Crystal & Space group & Functional & Shear modulus μ [GPa] & Modulus of elasticity in tension [GPa] & observed \\
\hline
SiF & No. 166 & r2SCAN+rVV10 & 22 & 51.2 & - \\
NbEuO$_2$N & No. 123 & DFT-r2SCAN & 115 & 290 & - \\
Ni$_3$Mo$_3$BP$_2$ & No. 189 & DFT-r2SCAN & 103 & 275 & - \\
PtCu3 & Pm-3m & DFT-r2SCAN & 61 & 166 & - \\
AuHf & No. 129 & DFT-r2SCAN & 67 & 175 & - \\
ε-TaN & No. 189 & DFT-PBE & 184.9 & 462 & Young's modulus = 575.65 GPa (ε, 293 K) \\
Ag$_2$Gd & No. 139 & DFT-PBE & 26 & 68 & - \\
α-NaFeO2-type SrHfN2 & R-3m & DFT-r2SCAN & 123 & 297 & - \\